Relaxed structures from a DFT study of an O vacancy holding one H in amorphous In-Ti oxide (In:Ti = 5:1)

They can include metastable forms and reference structures, such as a clean host or a free molecule. Learned potentials proposed many of the starting structures, and made any amorphous part.

A periodic cell (HIn50O94Ti10, charge +1), relaxed in r2SCAN:
155
Lattice="12.6424 0 0 0 12.6424 0 0 0 12.6424" pbc="T T T"
O 9.769 8.827 0.049
In 0.405 0.308 0.23
O 6.387 3.273 0.209
In 11.753 9.765 0.425
O 6.075 12.629 0.45
O 11.279 6.059 0.458
Ti 0.445 6.541 0.459
O 0.958 10.936 0.575
O 8.545 1.387 0.731
O 4.918 7.205 0.662
O 0.713 4.608 0.835
In 3.972 0.298 0.868
O 8.29 10.999 0.994
In 11.746 3.228 1.097
In 8.333 3.656 1.148
O 8.547 5.786 1.087
Ti 6.648 6.855 1.068
In 6.036 10.556 1.077
O 0.081 8.148 1.348
In 9.964 12.497 1.338
O 3.941 10.793 1.513
O 2.097 6.491 1.609
O 1.983 0.53 1.725
O 11.697 1.14 1.738
O 3.219 3.743 1.777
In 3.367 8.24 1.819
O 7.014 8.526 1.883
In 5.316 3.486 2.108
In 9.091 9.34 2.077
O 10.843 10.664 2.213
In 7.084 0.746 2.265
O 10.2 3.647 2.416
Ti 1.897 4.795 2.428
O 6.074 5.532 2.393
In 10.279 5.846 2.42
O 4.952 1.221 2.541
In 2 11.068 2.501
O 7.393 2.803 2.869
O 10.267 7.873 3.009
O 9.024 0.285 3.197
O 12.357 5.809 3.215
O 6.279 11.147 3.173
O 0.612 3.421 3.263
O 1.911 9.028 3.312
In 0.749 1.285 3.474
In 0.122 7.85 3.474
O 4.427 8.152 3.658
In 9.901 2.146 3.799
O 0.539 11.846 3.784
O 8.928 5.641 3.978
In 6.264 9.154 3.992
O 2.304 5.149 4.128
O 8.444 9.687 4.15
O 5.061 3.535 4.207
In 4.85 12.503 4.178
In 11.489 10.848 4.263
O 3.178 11.328 4.303
In 5.753 5.824 4.493
O 11.637 1.509 4.647
O 6.789 0.603 4.656
In 8.97 7.638 4.711
O 2.483 1.435 4.785
Ti 0.248 4.705 4.768
In 8.205 11.682 4.825
In 6.82 2.667 5.05
O 6.912 7.478 4.962
O 11.929 8.992 4.977
In 3.187 3.406 5.133
In 3.258 9.289 5.076
O 8.884 2.618 5.548
O 0.622 6.648 5.492
O 11.338 4.235 5.564
O 10.13 11.661 5.574
In 9.167 4.785 5.797
O 5.224 9.904 5.782
O 6.973 4.659 5.887
O 4.205 5.417 5.918
In 2.321 12.386 6.072
O 1.343 4.045 6.242
O 4.694 12.434 6.335
In 11.135 0.591 6.409
O 9.83 6.798 6.4
In 2.361 6.141 6.57
O 2.209 10.311 6.64
In 11.805 7.691 6.658
O 0.302 12.357 6.694
O 7.606 10.951 6.856
O 3.927 3.063 7.084
O 3.276 8.017 7.085
Ti 5.792 10.961 7.158
O 6.535 2.296 7.298
In 5.536 4.543 7.458
In 11.578 3.671 7.648
O 10.541 9.022 7.711
O 10.406 1.793 7.85
O 5.745 6.642 7.778
In 4.771 1.237 7.886
O 9.425 4.334 7.873
In 8.443 2.459 8.004
O 11.84 5.78 7.951
In 8.479 9.376 8.113
O 2.644 0.502 8.2
Ti 2.022 9.384 8.199
O 0.584 8.184 8.328
In 2.308 3.422 8.42
Ti 4.77 7.949 8.367
O 5.954 9.463 8.44
O 0.404 2.3 8.488
O 2.134 5.534 8.561
In 9.844 6.312 8.661
In 0.592 12.51 8.709
O 5.394 11.99 8.789
O 8.153 7.47 8.865
O 1.349 10.653 9.325
O 11.322 11.719 9.27
O 3.439 9.226 9.42
O 4.022 2.406 9.545
O 6.149 4.467 9.491
In 0.374 6.326 9.586
In 11.377 9.37 9.577
O 9.329 9.92 9.92
O 11.516 3.976 9.987
In 6.846 6.351 10.032
O 8.429 2.475 10.129
O 4.902 7.25 10.111
O 11.025 7.218 10.214
In 4.976 10.514 10.233
In 3.044 0.755 10.374
Ti 0.034 2.509 10.408
O 1.566 3.533 10.434
O 9.004 5.284 10.508
H 5.979 1.506 10.631
Ti 10.414 12.531 10.605
O 0.943 0.613 10.667
O 10.946 1.6 10.726
Ti 9.791 3.582 10.678
O 8.617 12.292 10.902
In 5.213 3.386 11.036
O 12.575 9.359 11.221
O 3.488 11.602 11.323
In 1.887 10.118 11.404
O 1.265 6.531 11.451
In 3.562 6.832 11.636
In 7.35 1.123 11.672
O 3.856 4.797 11.749
O 6.304 10.008 11.699
In 8.373 10.2 11.656
O 7.346 7.077 11.944
In 9.606 6.772 11.962
O 3.598 1.839 12.144
O 11.093 11.869 12.238
O 0.405 2.362 12.345
In 2.325 3.532 12.401
O 10.015 3.547 12.431
O 2.881 8.635 12.427

A periodic cell (HIn50O94Ti10, charge +1), relaxed in HSE06:
155
Lattice="12.6424 0 0 0 12.6424 0 0 0 12.6424" pbc="T T T"
O 9.757 8.823 0.029
O 6.347 3.337 0.242
In 0.381 0.317 0.255
In 11.751 9.753 0.435
O 6.06 0.055 0.465
O 11.262 6.033 0.465
Ti 0.424 6.507 0.473
O 0.948 10.952 0.574
O 8.525 1.391 0.723
O 4.908 7.16 0.676
O 0.689 4.577 0.861
In 3.959 0.403 0.959
In 11.693 3.215 1.034
In 5.992 10.629 1.028
O 8.27 10.993 0.963
In 8.31 3.657 1.146
O 8.529 5.777 1.098
Ti 6.641 6.843 1.073
O 0.051 8.115 1.347
In 9.94 12.491 1.323
O 3.919 10.945 1.475
O 2.048 6.458 1.635
O 11.647 1.154 1.711
O 1.937 0.572 1.751
O 3.216 3.737 1.779
In 3.336 8.15 1.84
O 7.002 8.505 1.859
In 9.057 9.335 2.048
In 5.314 3.523 2.145
O 10.811 10.649 2.189
In 7.08 0.765 2.271
O 10.194 3.642 2.395
O 6.065 5.553 2.432
In 10.271 5.838 2.429
Ti 1.884 4.746 2.454
In 2.004 11.085 2.486
O 4.965 1.231 2.618
O 7.373 2.807 2.865
O 10.193 7.862 2.981
O 6.268 11.139 3.114
O 9.017 0.294 3.179
O 0.644 3.429 3.328
O 12.335 5.807 3.255
O 1.912 9.04 3.292
In 0.764 1.287 3.509
In 0.167 7.822 3.47
O 4.412 8.226 3.637
O 0.505 11.838 3.728
In 9.92 2.138 3.773
In 6.272 9.155 3.947
O 8.943 5.624 3.996
O 2.335 5.156 4.112
O 8.428 9.694 4.131
O 5.077 3.527 4.242
In 11.493 10.805 4.218
In 4.895 12.441 4.197
O 3.161 11.367 4.3
In 5.791 5.796 4.532
O 11.64 1.509 4.632
O 6.821 0.564 4.682
In 8.958 7.626 4.693
O 2.448 1.462 4.843
Ti 0.269 4.715 4.799
In 8.245 11.672 4.823
O 6.906 7.483 4.928
O 11.917 8.953 4.937
In 6.834 2.646 5.056
In 3.275 9.342 5.058
In 3.204 3.41 5.166
O 8.895 2.635 5.503
O 0.648 6.644 5.509
O 10.172 11.658 5.537
O 11.376 4.24 5.595
O 5.257 9.975 5.715
In 9.194 4.779 5.802
O 6.991 4.642 5.916
O 4.222 5.412 5.934
In 2.369 12.409 6.113
O 1.385 4.078 6.24
O 4.699 12.449 6.346
In 11.181 0.577 6.383
O 9.832 6.818 6.391
In 2.381 6.139 6.588
In 11.812 7.68 6.648
O 2.251 10.317 6.648
O 0.343 12.378 6.712
O 7.634 10.903 6.867
O 3.939 3.071 7.128
O 3.29 8.014 7.077
Ti 5.822 10.953 7.145
O 6.561 2.279 7.297
In 5.552 4.542 7.475
In 11.579 3.672 7.666
O 10.594 9.026 7.723
O 10.416 1.79 7.788
O 5.731 6.64 7.801
In 4.793 1.235 7.911
O 9.435 4.333 7.867
In 8.468 2.45 7.983
O 11.832 5.781 7.972
In 8.547 9.37 8.094
O 2.666 0.488 8.235
Ti 2.027 9.372 8.19
O 0.616 8.16 8.3
In 2.324 3.432 8.45
Ti 4.746 7.934 8.37
O 5.877 9.462 8.385
O 0.417 2.329 8.482
O 2.128 5.534 8.574
In 9.85 6.313 8.668
In 0.614 12.469 8.721
O 8.161 7.48 8.848
O 5.458 11.989 8.761
O 1.328 10.607 9.314
O 11.331 11.714 9.288
O 3.418 9.196 9.413
O 6.139 4.495 9.512
O 4.056 2.383 9.58
In 0.379 6.353 9.583
In 11.382 9.367 9.602
O 9.332 9.912 9.917
O 11.506 3.942 9.991
In 6.842 6.38 10.023
O 8.449 2.482 10.096
O 4.897 7.261 10.12
O 11.029 7.227 10.212
In 4.957 10.521 10.182
In 3.031 0.764 10.4
Ti 0.032 2.481 10.387
O 1.568 3.49 10.44
O 9.024 5.296 10.502
Ti 10.429 12.523 10.611
O 0.931 0.611 10.656
H 6.002 1.546 10.655
O 10.949 1.582 10.709
Ti 9.781 3.589 10.661
O 8.635 12.291 10.897
In 5.214 3.418 11.056
O 12.578 9.371 11.237
O 3.459 11.564 11.228
In 1.89 10.11 11.425
O 1.229 6.518 11.474
In 3.571 6.835 11.642
In 8.363 10.198 11.639
In 7.362 1.1 11.664
O 3.813 4.798 11.731
O 6.29 10.067 11.667
O 7.334 7.053 11.949
In 9.597 6.765 11.976
O 3.555 1.833 12.167
O 11.087 11.871 12.242
O 0.381 2.353 12.325
In 2.3 3.535 12.403
O 9.967 3.537 12.409
O 2.879 8.62 12.462

A periodic cell (HIn50O94Ti10, charge +1), relaxed in r2SCAN:
155
Lattice="12.6424 0 0 0 12.6424 0 0 0 12.6424" pbc="T T T"
O 9.889 8.669 0.1
In 0.271 0.336 0.251
O 5.951 12.605 0.284
O 6.311 4.516 0.429
In 11.716 9.77 0.392
O 11.31 5.85 0.519
Ti 0.471 6.514 0.518
O 8.375 1.323 0.587
O 4.936 7.123 0.64
O 0.877 10.962 0.604
O 8.224 10.799 0.758
In 3.901 0.294 0.89
O 0.77 4.569 0.901
In 11.648 3.34 1.013
In 6.016 10.577 0.963
In 8.256 3.669 1.055
O 8.554 5.835 1.099
Ti 6.603 6.63 1.201
In 9.796 12.463 1.183
O 0.015 8.113 1.332
O 3.895 10.711 1.518
O 1.896 0.565 1.719
O 11.522 1.212 1.655
O 2.088 6.522 1.668
O 3.279 3.842 1.774
In 3.405 8.281 1.802
O 7.035 8.39 1.913
In 9.062 9.282 2.031
O 10.751 10.684 2.135
In 6.985 0.765 2.159
In 5.303 3.754 2.241
O 10.113 3.667 2.384
Ti 1.944 4.805 2.478
In 10.24 5.864 2.474
In 1.949 11.082 2.503
O 4.91 1.119 2.557
O 7.207 2.848 2.705
O 6.019 5.778 2.752
O 6.318 11.176 3.032
O 8.957 0.307 3.089
O 10.299 7.896 3.057
O 12.344 5.819 3.246
O 0.644 3.444 3.315
O 1.904 9.042 3.295
In 0.808 1.31 3.525
In 0.12 7.865 3.475
In 10.013 2.063 3.703
O 4.431 8.178 3.679
O 0.454 11.872 3.719
In 6.298 9.179 3.886
O 8.852 5.737 3.996
O 8.477 9.741 4.098
O 2.319 5.138 4.196
In 11.425 10.821 4.15
In 4.901 12.418 4.2
O 5.027 3.464 4.302
O 3.118 11.403 4.293
O 6.795 0.59 4.677
O 11.704 1.538 4.685
Ti 0.26 4.729 4.757
In 5.746 6.029 4.817
In 8.972 7.717 4.755
In 8.236 11.728 4.777
O 2.45 1.506 4.902
In 6.821 2.675 5.008
O 11.959 9.031 4.986
In 3.274 9.358 5.04
O 6.928 7.678 5.151
In 3.227 3.419 5.301
O 8.885 2.672 5.363
O 11.345 4.275 5.546
O 0.631 6.66 5.514
O 10.166 11.709 5.506
O 5.262 10.103 5.583
In 9.162 4.79 5.757
O 6.971 4.676 5.944
O 4.166 5.348 6.062
In 2.436 12.448 6.155
O 1.351 4.051 6.32
In 11.257 0.53 6.426
O 9.845 6.81 6.402
O 4.657 12.512 6.381
In 2.321 6.167 6.66
In 11.809 7.713 6.654
O 2.337 10.354 6.681
O 7.67 11.002 6.846
O 0.439 12.374 6.771
O 3.325 8.008 7.057
Ti 5.85 10.95 7.109
O 6.536 2.324 7.242
O 3.931 3.068 7.424
In 11.513 3.681 7.612
In 5.581 4.495 7.581
O 10.363 1.797 7.713
O 10.542 9.033 7.744
O 5.801 6.612 7.757
In 8.438 2.42 7.935
O 9.406 4.335 7.853
In 4.878 1.205 8.037
O 11.807 5.778 7.97
Ti 2.071 9.378 8.193
In 8.53 9.52 8.168
In 2.079 3.421 8.321
Ti 4.826 7.933 8.34
O 0.607 8.188 8.295
O 5.981 9.414 8.264
O 2.698 0.698 8.394
O 0.254 2.264 8.458
O 2.036 5.529 8.648
In 9.82 6.361 8.626
O 5.47 11.879 8.734
In 0.652 12.488 8.799
O 8.2 7.614 8.929
O 11.31 11.684 9.128
O 1.4 10.624 9.33
O 3.49 9.205 9.388
O 6.158 4.554 9.6
In 0.317 6.386 9.614
In 11.412 9.407 9.579
O 8.33 2.551 10.035
O 5.115 1.693 10.085
O 11.578 3.954 10.073
In 6.916 6.426 10.077
O 4.959 7.273 10.101
O 9.373 10.091 10.051
O 11.025 7.24 10.218
In 4.87 10.593 10.223
O 1.873 2.94 10.331
Ti 12.546 2.374 10.397
O 8.459 12.488 10.385
In 3.052 0.989 10.503
O 9.024 5.285 10.459
Ti 10.242 12.358 10.456
O 10.893 1.49 10.553
Ti 9.743 3.548 10.59
O 0.881 0.478 10.786
In 5.312 3.572 11.237
O 12.606 9.367 11.214
O 3.428 11.688 11.348
In 7.142 1.002 11.393
O 1.223 6.481 11.495
In 1.872 10.204 11.46
O 3.689 4.821 11.556
In 3.579 6.871 11.599
In 8.197 9.46 11.624
O 6.163 9.924 11.619
O 7.595 7.36 11.841
In 9.708 6.653 11.988
O 10.947 11.837 12.142
H 6.472 2.477 12.169
O 3.582 1.953 12.308
O 0.293 2.444 12.274
O 9.889 3.485 12.351
In 2.256 3.567 12.361
O 2.862 8.638 12.408

A periodic cell (HIn50O94Ti10, charge +1), relaxed in HSE06:
155
Lattice="12.6424 0 0 0 12.6424 0 0 0 12.6424" pbc="T T T"
O 9.896 8.725 0.09
In 0.26 0.344 0.237
O 5.908 0.177 0.306
In 11.735 9.757 0.4
O 11.213 5.874 0.502
Ti 0.408 6.459 0.532
O 6.17 4.242 0.587
O 0.879 10.979 0.589
O 8.36 1.307 0.666
O 4.976 7.049 0.744
In 5.883 10.785 0.83
O 8.143 10.787 0.765
In 11.547 3.289 0.918
O 0.683 4.532 0.937
In 3.856 0.521 1.044
In 8.188 3.584 1.063
O 8.397 5.772 1.071
In 9.796 12.449 1.192
O 0.003 8.078 1.332
O 3.828 11.056 1.409
Ti 6.596 6.513 1.451
O 11.462 1.2 1.555
O 1.818 0.657 1.742
O 2.02 6.44 1.703
O 3.217 3.757 1.826
In 3.361 8.075 1.875
In 9.037 9.281 2
O 7.138 8.173 2.073
O 10.73 10.669 2.126
In 7.014 0.734 2.246
O 10.083 3.657 2.349
In 5.245 3.59 2.386
In 10.172 5.848 2.434
Ti 1.891 4.712 2.509
In 1.96 11.1 2.466
O 4.952 1.192 2.677
O 7.264 2.792 2.832
O 5.934 5.669 2.908
O 6.255 11.172 2.902
O 10.224 7.868 3.016
O 8.991 0.271 3.126
O 12.273 5.811 3.283
O 1.923 9.045 3.258
O 0.625 3.441 3.392
In 0.146 7.834 3.449
In 0.799 1.307 3.559
In 9.94 2.092 3.698
O 4.432 8.25 3.671
O 0.449 11.861 3.668
In 6.314 9.2 3.843
O 8.821 5.711 3.988
O 8.453 9.763 4.074
In 11.442 10.808 4.114
O 2.305 5.114 4.193
In 4.945 12.339 4.235
O 3.104 11.446 4.275
O 5.002 3.352 4.427
O 11.636 1.48 4.602
O 6.838 0.502 4.724
In 8.942 7.705 4.708
Ti 0.241 4.755 4.767
In 8.317 11.703 4.836
O 11.968 9.009 4.916
O 2.376 1.529 4.969
In 5.774 6.038 4.96
In 3.288 9.422 5.012
In 6.811 2.621 5.071
O 6.917 7.712 5.155
O 8.873 2.67 5.407
In 3.189 3.415 5.365
O 0.649 6.662 5.496
O 5.312 10.228 5.476
O 10.233 11.645 5.545
O 11.356 4.252 5.551
In 9.182 4.807 5.746
O 6.981 4.656 6.011
O 4.15 5.327 6.095
In 2.47 12.469 6.193
O 9.892 6.848 6.335
In 11.31 0.525 6.382
O 1.351 4.097 6.367
O 4.664 12.531 6.4
In 11.837 7.727 6.61
In 2.308 6.17 6.673
O 2.391 10.361 6.676
O 0.474 12.396 6.786
O 7.701 10.931 6.876
O 3.314 8.003 7.033
Ti 5.875 10.959 7.092
O 6.556 2.302 7.272
O 3.925 3.065 7.491
O 10.438 1.805 7.646
In 11.553 3.691 7.615
In 5.581 4.462 7.635
O 10.669 9.065 7.739
In 8.514 2.437 7.815
O 9.454 4.364 7.803
O 5.741 6.602 7.763
O 11.833 5.784 7.972
In 4.892 1.204 8.076
In 8.684 9.528 8.12
O 0.656 8.143 8.231
Ti 2.054 9.369 8.17
O 5.786 9.434 8.172
Ti 4.751 7.907 8.337
O 2.736 0.62 8.422
In 2.092 3.489 8.375
O 0.302 2.292 8.472
In 9.861 6.385 8.578
O 2.055 5.576 8.677
O 8.206 7.612 8.709
O 5.587 11.906 8.703
In 0.681 12.468 8.811
O 11.335 11.689 9.16
O 1.299 10.556 9.29
O 3.411 9.149 9.405
In 0.326 6.428 9.612
In 11.49 9.457 9.588
O 6.126 4.611 9.651
O 8.477 2.54 9.877
In 6.957 6.49 9.973
O 9.412 10.092 10.019
O 5.082 1.712 10.123
O 11.556 3.916 10.054
O 5.001 7.331 10.117
In 4.853 10.575 10.099
O 11.035 7.284 10.173
O 1.883 2.943 10.349
Ti 12.55 2.347 10.379
O 9.039 5.332 10.396
In 3.058 0.973 10.528
Ti 9.73 3.607 10.541
Ti 10.265 12.345 10.488
O 8.485 12.46 10.534
O 10.954 1.432 10.576
O 0.902 0.487 10.787
O 0.013 9.334 11.241
O 3.4 11.611 11.169
In 5.28 3.571 11.279
In 7.165 1.026 11.44
O 1.126 6.447 11.538
In 1.913 10.159 11.488
O 3.67 4.851 11.59
O 7.724 7.492 11.633
In 8.201 9.565 11.6
O 6.153 10.053 11.56
H 6.92 2.752 11.733
In 3.715 6.89 11.658
In 9.698 6.733 11.921
O 0.284 2.459 12.244
O 10.939 11.794 12.151
O 3.565 2.009 12.309
O 9.797 3.481 12.312
In 2.209 3.609 12.355
O 2.922 8.607 12.498

A periodic cell (HIn50O94Ti10, net moment 1 μB), relaxed in r2SCAN:
155
Lattice="12.6424 0 0 0 12.6424 0 0 0 12.6424" pbc="T T T"
O 5.777 0.565 0
In 0.846 0.509 0.233
O 9.944 9.007 0.159
O 11.295 6.397 0.523
Ti 0.543 6.788 0.478
In 11.808 9.91 0.501
O 1.001 10.982 0.544
O 8.488 1.31 0.567
In 3.844 12.379 0.708
O 5.028 7.762 0.79
O 0.483 4.755 0.976
O 8.446 5.739 1.026
In 5.81 9.797 0.967
O 8.23 11.149 0.964
Ti 6.719 6.596 1.142
In 11.722 3.16 1.284
In 8.352 3.454 1.264
In 10.041 12.561 1.296
O 0.223 8.326 1.529
O 3.74 10.304 1.568
O 11.836 1.065 1.717
O 2.995 3.58 1.718
O 2.021 6.409 1.827
O 2.033 0.343 2.02
In 7.057 0.35 1.953
In 3.267 8.127 2.003
O 7.212 8.367 1.953
In 9.096 9.475 2.073
In 4.887 2.812 2.249
In 10.22 5.911 2.345
O 10.834 10.765 2.3
O 4.895 0.654 2.415
Ti 1.76 4.63 2.425
O 5.934 5.664 2.435
O 10.066 3.548 2.541
O 6.991 2.584 2.617
In 1.879 10.93 2.64
O 6.157 10.951 2.811
O 10.265 7.944 2.982
O 9.059 0.361 3.192
O 0.355 3.301 3.22
O 12.159 5.773 3.332
In 0.692 1.143 3.597
In 0.084 7.798 3.571
O 1.938 8.919 3.57
O 8.859 5.758 3.883
O 4.487 8.018 3.861
O 0.483 11.705 3.943
In 6.355 9.187 3.978
In 10.063 2.092 4.055
O 2.098 4.889 4.17
O 8.488 9.841 4.176
In 4.934 12.199 4.224
O 4.809 2.995 4.288
In 11.389 10.813 4.366
O 3.122 11.292 4.409
In 5.606 6.126 4.52
O 6.772 0.427 4.669
Ti 0.105 4.641 4.739
In 9.03 7.745 4.681
O 11.669 1.274 4.941
O 2.305 1.48 4.938
In 8.35 11.803 4.94
In 6.68 2.553 4.991
O 6.993 7.583 5.043
O 11.823 8.926 5.036
In 3.323 9.304 5.232
In 3.101 3.358 5.343
O 8.679 2.715 5.43
O 11.156 4.126 5.466
O 0.545 6.553 5.512
O 5.348 10.191 5.614
O 6.759 4.696 5.666
In 8.971 4.85 5.681
O 4.044 5.355 5.832
O 10.166 11.583 5.833
In 2.452 12.472 6.195
O 1.163 3.938 6.325
O 9.768 6.846 6.384
O 4.699 12.585 6.476
In 2.221 6.069 6.663
In 11.763 7.616 6.7
In 11.292 0.368 6.871
O 0.515 12.197 6.905
O 2.555 10.445 6.962
O 7.645 11.082 7.028
O 3.055 8.008 7.056
Ti 5.799 11.135 7.198
O 6.426 2.39 7.276
In 5.498 4.72 7.383
O 3.922 3.217 7.462
O 5.488 6.885 7.495
In 11.378 3.641 7.559
O 10.169 1.885 7.652
O 9.229 4.427 7.756
O 10.816 9.152 7.767
O 11.657 5.712 7.903
In 8.305 2.551 7.977
In 8.905 9.77 8.132
O 2.654 0.921 8.225
In 4.778 1.375 8.26
In 1.973 3.186 8.258
O 0.59 8.005 8.337
Ti 4.557 8.04 8.335
Ti 1.89 9.377 8.277
O 0.051 2.151 8.429
O 5.547 9.641 8.356
O 1.963 5.352 8.588
In 9.629 6.337 8.598
O 8.188 7.87 8.682
O 5.534 12.147 8.894
O 11.218 12.131 8.905
In 0.922 12.481 8.906
O 6.54 5.13 9.131
In 0.214 6.137 9.548
O 3.17 9.211 9.538
O 0.907 10.457 9.467
In 11.643 9.238 9.697
O 11.52 4.006 10.045
O 9.752 10.205 10.042
In 6.904 7.037 10.1
O 10.941 7.193 10.096
O 4.854 7.416 10.082
O 8.262 2.692 10.151
In 4.87 10.672 10.206
O 5.589 2.262 10.282
O 1.603 3.01 10.261
Ti 12.482 2.228 10.38
O 8.531 12.315 10.537
Ti 10.388 12.435 10.472
O 8.968 5.293 10.593
O 10.614 1.686 10.678
O 0.312 0.446 10.771
Ti 9.899 3.595 10.806
In 6.75 4.125 10.845
In 7.308 1.061 11.337
O 1.016 6.047 11.426
O 0.03 8.858 11.491
O 3.435 11.177 11.548
O 7.899 7.958 11.647
In 1.939 9.751 11.568
O 6.297 10.254 11.647
O 3.707 4.545 11.72
In 8.432 10.118 11.661
In 4.064 6.618 11.856
In 9.744 6.975 11.899
In 4.369 2.472 11.964
In 1.714 4.093 11.99
O 6.166 5.85 12.045
O 10.908 11.751 12.147
O 2.828 1.202 12.236
O 0.217 2.544 12.282
H 7.041 3.359 12.499
O 2.5 7.942 12.527
O 10.076 3.654 12.561

A periodic cell (HIn50O94Ti10, net moment 1 μB), relaxed in HSE06:
155
Lattice="12.6424 0 0 0 12.6424 0 0 0 12.6424" pbc="T T T"
O 6.001 0.031 0.004
H 6.746 3.227 0.043
O 10.038 8.977 0.111
In 0.96 0.57 0.28
In 11.82 9.986 0.444
O 8.492 1.227 0.474
O 11.296 6.282 0.597
Ti 0.56 6.777 0.613
O 1.002 11.032 0.582
In 4.003 12.355 0.648
O 5.03 7.753 0.844
In 5.934 9.825 0.945
O 8.049 10.828 0.875
O 0.631 4.755 0.951
In 8.366 3.389 1.25
O 8.321 5.56 1.16
In 10.085 12.604 1.206
In 11.817 3.182 1.315
Ti 6.678 6.518 1.275
O 0.137 8.309 1.503
O 3.818 10.347 1.534
O 11.839 1.071 1.643
O 3.345 3.689 1.821
In 7.081 0.273 1.906
O 2.03 6.451 1.921
In 3.321 8.176 2.033
O 7.202 8.256 2.015
In 9.102 9.379 2.039
O 2.028 0.409 2.092
O 10.784 10.774 2.184
O 4.941 0.662 2.376
Ti 1.946 4.597 2.374
In 10.152 5.841 2.38
O 7.012 2.481 2.512
In 4.993 2.764 2.476
O 10.107 3.503 2.518
O 5.875 5.642 2.579
In 1.929 11.004 2.634
O 6.212 10.956 2.875
O 10.187 7.868 2.967
O 9.009 0.263 3.067
O 0.474 3.319 3.134
O 12.146 5.778 3.33
O 1.945 8.972 3.527
In 0.712 1.156 3.625
In 0.165 7.771 3.578
In 9.988 1.985 3.942
O 4.479 8.036 3.904
O 0.463 11.694 3.918
O 8.883 5.683 3.992
In 6.35 9.15 3.982
O 2.141 4.872 4.125
O 8.5 9.761 4.151
In 11.38 10.757 4.242
In 4.987 12.214 4.204
O 3.161 11.345 4.381
O 4.903 2.793 4.511
Ti 0.155 4.684 4.676
In 5.61 6.107 4.65
In 8.997 7.67 4.689
O 6.81 0.397 4.769
O 11.647 1.325 4.849
In 8.319 11.701 4.887
O 2.291 1.539 4.977
O 11.796 8.889 4.965
O 6.974 7.575 5.105
In 3.335 9.34 5.204
O 8.72 2.717 5.312
In 6.721 2.433 5.354
In 3.152 3.388 5.376
O 11.277 4.176 5.486
O 0.557 6.555 5.509
O 5.338 10.194 5.601
O 10.183 11.604 5.672
O 6.758 4.646 5.83
In 8.961 4.754 5.778
O 4.045 5.341 5.893
In 2.483 12.501 6.165
O 1.291 4.013 6.34
O 9.726 6.827 6.437
O 4.707 12.583 6.469
In 11.28 0.341 6.733
In 2.215 6.09 6.705
In 11.693 7.64 6.661
O 2.528 10.455 6.864
O 0.54 12.375 6.888
O 7.605 11.015 6.978
O 3.093 8.008 7.062
Ti 5.781 11.104 7.175
O 6.598 2.257 7.505
In 11.356 3.633 7.519
In 5.542 4.725 7.535
O 10.209 1.841 7.557
O 4.011 3.236 7.587
O 5.474 6.832 7.605
O 10.694 9.233 7.696
O 9.247 4.299 7.865
O 11.613 5.697 7.951
In 8.733 9.652 8.099
O 2.684 0.962 8.211
In 4.808 1.314 8.225
In 1.984 3.252 8.231
O 0.563 8.075 8.16
Ti 1.899 9.393 8.19
O 5.518 9.597 8.306
In 8.428 2.269 8.417
Ti 4.542 8.019 8.38
O 0.073 2.308 8.508
In 9.615 6.307 8.614
O 1.898 5.418 8.666
O 8.136 7.795 8.783
O 5.489 12.078 8.878
O 11.243 12.08 8.912
In 0.965 12.558 8.878
O 0.899 10.53 9.2
O 6.509 5.089 9.345
In 0.171 6.399 9.469
O 3.123 9.198 9.512
In 11.565 9.569 9.546
O 8.446 0.335 9.804
O 10.96 7.453 9.979
O 9.463 10.42 9.963
O 4.835 7.436 10.145
In 6.863 6.993 10.233
In 4.862 10.609 10.195
O 1.878 2.914 10.267
Ti 10.169 12.467 10.263
O 5.491 2.219 10.392
Ti 12.458 2.171 10.411
O 11.804 4.07 10.387
O 10.667 1.757 10.506
O 8.259 2.888 10.461
O 9.277 5.377 10.594
O 0.463 0.48 10.788
Ti 10.012 3.704 10.889
In 6.565 4.048 11.054
In 7.238 1.024 11.347
In 3.685 2.644 11.281
O 12.62 9.261 11.305
O 0.793 6.365 11.43
O 6.273 9.913 11.504
O 3.412 11.221 11.477
In 1.3 4.378 11.628
In 1.958 9.79 11.597
In 8.399 9.848 11.649
O 3.39 4.694 11.713
O 8.021 7.753 11.732
In 9.985 7.021 11.828
In 4.036 6.673 11.92
O 10.611 11.836 11.958
O 6.072 5.807 12.157
O 0.28 2.55 12.269
O 2.955 1.23 12.437
O 10.107 3.608 12.613
O 2.462 7.995 12.59
